Calculated properties

1. W₃MoSe₁₂ (P4, no. 75), at 4 GPa: PBE+D3(BJ) ΔV/V -12.55 %
2. RuPb2TaO6 (Fm-3m): PBE volume 13.1 Å^3/atom